| Crystal | Symmetry | Case | Functional | Calculated band gap [eV] | measured |
|---|---|---|---|---|---|
| La4BiSe2S | Fmmm, No. 69 | - | vdW-DF2 | 0.00 | - |
| NbS2 | P-6m2, No. 187 | at 2 GPa | rev-vdW-DF2 | 0.00 | NbS2 (2H, P63/mmc) at ambient pressure: band gap 0 eV (a metal, no gap) |
| Ta7In | Cmmm, No. 65 | - | GGA-PBEsol | 0.00 | - |
| Zr2VFe3 | R-3m | spins 120° order | WC | 0.00 | - |